Simulation summary

- Ti2NbN3 in C2/m, -2% biaxial strain in the (001) plane: PBEsol longest distance from Ti to its first shell of neighbours 2.126 Å, strain normal to the (001) plane 1.818 %
- Pb2TiSnO6 in Pmm2, +1% biaxial strain in the (100) plane: PBEsol longest distance from Ti to its first shell of neighbours 2.015 Å, strain normal to the (100) plane -0.719 %